Simulation summary

the reaction COOH* → CO* + OH* on Si-terminated NiSi2(111) by r2SCAN+rVV10//rev-vdW-DF2 (remark: the same calculation in rev-vdW-DF2 missed its lab check) => Ea from the adsorbed reactant 0.73 eV
gaseous GeHMe3, name: trimethylgermane by B2GP-PLYP-D3(BJ)//ωB97X-D3(BJ) (remark: not checked against measurements) => vertical ionization energy 10.38 eV, adiabatic ionisation energy 9.25 eV
ReAl12 [Im-3], r2SCAN structure by LAK + Boltzmann transport with a constant mean free path (remark: not checked against measurements) => transverse orbital magnetoresistance Δρ/ρ at Bλ = 100 T nm (averaged over three axes) 2.4 %, transverse orbital magnetoresistance Δρ/ρ at Bλ = 1000 T nm (averaged over three axes) 36 %, three-axis-averaged longitudinal orbital magnetoresistance at Bλ = 100 T·nm 1.5 %, three-axis-averaged longitudinal orbital magnetoresistance at Bλ = 1000 T·nm 33 %
hydrogen–arsenic neutral-atom pair in isolation, lowest state identified, atoms colliding head-on, vs. initial relative kinetic energy by scalar-relativistic PBE0 (remark: not checked against measurements) => minimum internuclear distance at a collision energy of 1 eV 1.074 Å, minimum internuclear distance at a collision energy of 3 eV 1.007 Å, minimum internuclear distance at a collision energy of 10 eV 0.865 Å, minimum internuclear distance at a collision energy of 30 eV 0.681 Å, minimum internuclear distance at a collision energy of 100 eV 0.4544 Å, minimum internuclear distance at a collision energy of 300 eV 0.2919 Å